Crystal; Case; Functional; Remark; Et − Ev (-1/-2), In₀.₅Ga₀.₅As [eV]
As vacancy near the interface of Al₂O₃ on As-terminated In₀.₅Ga₀.₅As(001); site 3.8 Å inside In₀.₅Ga₀.₅As from interface 1, where the upper (001) face of In₀.₅Ga₀.₅As, terminated by As, meets Al₂O₃, with 2 Ga and 2 In nearest neighbours; HISS; "one site in one model; one charge is only metastable; includes a wider rearrangement of the stack; not converged with the cell's size; the same calculation in HSE06 missed its lab check"; 0.98